Within r²SCAN+rVV10, the (100) surface of NiPdP4 [P-1] (no spin) is found to have a surface energy of 1.18 J/m^2.